Relaxed structures from a DFT study of an adatom of Ge on free-standing monolayer 2H-MoTe2

They can include metastable forms and reference structures, such as a clean host or a free molecule. Learned potentials proposed many of the starting structures, and made any amorphous part.

A slab (GeMo36Te72, charge -2, net moment 4 μB), relaxed in rev-vdW-DF2:
109
Lattice="21.2289 0 0 -10.6145 18.3848 0 0 0 20" pbc="T T F"
Te 7.075 2.041 6.94
Te 10.615 2.042 6.93
Te 14.152 2.042 6.93
Te 17.692 2.041 6.94
Te -0.004 2.055 6.916
Te 3.542 2.055 6.916
Te -1.77 5.11 6.934
Te 1.769 5.102 6.945
Te 5.308 5.11 6.934
Te 8.845 5.107 6.93
Te 12.384 5.106 6.936
Te 15.922 5.107 6.93
Te -3.536 8.172 6.936
Te 0.001 8.171 6.934
Te 3.537 8.171 6.934
Te 7.074 8.172 6.935
Te 10.614 8.171 6.93
Te 14.153 8.171 6.93
Te -5.304 11.232 6.934
Te -1.768 11.235 6.934
Te 1.769 11.235 6.941
Te 5.306 11.235 6.933
Te 8.842 11.232 6.934
Te 12.383 11.236 6.94
Te -7.067 14.289 6.916
Te -3.542 14.301 6.945
Te 0 14.298 6.934
Te 3.538 14.298 6.933
Te 7.08 14.301 6.945
Te 10.605 14.289 6.916
Te -5.294 17.36 6.916
Te -1.765 17.362 6.934
Te 1.769 17.361 6.935
Te 5.303 17.362 6.934
Te 8.832 17.36 6.916
Te -8.845 17.363 6.986
Mo 3.605 0.038 8.731
Mo 10.617 0.003 8.738
Mo 14.15 0.003 8.738
Mo 21.162 0.037 8.731
Mo 1.769 3.043 8.74
Mo -1.76 3.067 8.737
Mo 5.297 3.068 8.737
Mo 8.85 3.067 8.736
Mo 12.383 3.059 8.736
Mo 15.917 3.067 8.736
Mo -0.003 6.132 8.74
Mo 3.541 6.132 8.74
Mo 7.08 6.128 8.738
Mo 10.61 6.13 8.736
Mo 14.157 6.13 8.736
Mo 17.687 6.128 8.738
Mo -1.766 9.194 8.74
Mo 1.769 9.186 8.741
Mo 5.304 9.194 8.74
Mo 8.847 9.188 8.738
Mo 12.384 9.186 8.736
Mo 15.919 9.188 8.738
Mo -7.069 12.262 8.737
Mo -3.536 12.252 8.74
Mo -0.005 12.259 8.741
Mo 3.543 12.259 8.741
Mo 7.073 12.251 8.74
Mo 10.606 12.263 8.737
Mo 12.383 15.243 8.731
Mo -5.325 15.331 8.74
Mo -1.764 15.32 8.74
Mo 1.769 15.316 8.74
Mo 5.301 15.32 8.74
Mo 8.864 15.331 8.74
Mo -3.54 18.374 8.737
Mo 7.078 18.374 8.737
Te -8.845 17.363 10.43
Te 7.077 2.042 10.534
Te 10.615 2.043 10.543
Te 14.152 2.043 10.543
Te 17.69 2.042 10.534
Te -1.772 5.109 10.544
Te 1.769 5.1 10.537
Te 5.31 5.109 10.544
Te 8.846 5.106 10.543
Te 12.383 5.106 10.537
Te 15.921 5.106 10.543
Te -3.538 8.17 10.542
Te 0 8.171 10.547
Te 3.538 8.171 10.547
Te 7.076 8.171 10.542
Te 10.615 8.17 10.543
Te 14.152 8.17 10.543
Te -5.307 11.231 10.544
Te -1.769 11.234 10.547
Te 1.769 11.235 10.541
Te 5.307 11.235 10.547
Te 8.844 11.231 10.544
Te 12.383 11.234 10.535
Te -3.543 14.302 10.537
Te 0 14.299 10.547
Te 3.538 14.299 10.547
Te 7.082 14.302 10.536
Te -1.766 17.364 10.543
Te 1.769 17.363 10.541
Te 5.304 17.364 10.544
Te -0.006 2.05 10.56
Te 3.544 2.05 10.56
Te -7.073 14.29 10.56
Te 10.61 14.29 10.56
Te -5.297 17.364 10.56
Te 8.835 17.364 10.56
Ge -8.858 17.357 13.084
